Simulation summary

a parallel bilayer of CdI2-type ZnCl2 on H-MoTe2 midway between AbA BcA and AbA CaB stacking, sites lettered from the bottom, anions in capitals, strained to a common lattice; HSE06-D3(BJ) on r²SCAN+rVV10 geometries (remark: not checked against measurements; sensitive to the layer spacing, which this method didn't relax); E_rel (reference: AbA BcA stacking): 20.87 meV per unit cell
a parallel bilayer of HfS2 on H-MoTe2 with its upper layer shifted 1/6 of the cell's long diagonal from AbA AbC stacking, sites lettered from the bottom, anions in capitals, strained to a common lattice, AbA BcA is at 1/3; r²SCAN+rVV10 (remark: not checked against measurements; rough, as the gap is nearly or fully closed); E_rel (reference: AbA BcA stacking): 49.24 meV per unit cell; vertical distance between the nearest atomic planes of adjacent layers: 3.611 Å; potential step (top vacuum minus bottom vacuum): -193.1 mV